DFT results

| crystal | symmetry | system | method | result |
|---|---|---|---|---|
| tetragonal Lu2BiO2(101) | I4/mmm | terminated by half a layer of Bi, with O beneath | r2SCAN | outer atoms move out from slab middle (Bi) -0.54 Å |
| orthorhombic Sb2Se3(100) | Fdd2 | Sb-terminated, with Se beneath | r2SCAN+rVV10 | outer atoms move out from slab middle (Sb) -0.01 Å |
| L12 Mn3Ir(110) | Pm-3m | terminated by half a layer of MnIr, with 2 Mn beneath | r2SCAN | outer atoms move out from slab middle (Mn) -0.06 Å; outer atoms move out from slab middle (Ir) -0.25 Å |
| EuAu2Si2 | I4/mmm | (103) surface, ending in Au over Si | r2SCAN | outer atoms move out from slab middle (Au) -0.29 Å |
| monoclinic Y6PtS5(131) | C2/m | Y6PtS5-terminated, with Y6PtS5 beneath | r2SCAN | outer atoms move out from slab middle (Pt) 0.03 Å |
| Cu2TeS3 | Cc | (010) surface, ending in CuS over S | r2SCAN | outer atoms move out from slab middle (Cu) -0.50 Å; outer atoms move out from slab middle (S) 0.11 Å |
| orthorhombic TmRuB2(101) | Pnma | TmRu-terminated, with Tm beneath | r2SCAN | outer atoms move out from slab middle (Tm) -0.03 Å; outer atoms move out from slab middle (Ru) -0.25 Å |
| rhombohedral RbTbS2(10-14) | R-3m | S-terminated, with RbTb beneath | r2SCAN+rVV10 | outer atoms move out from slab middle (S) -0.02 Å |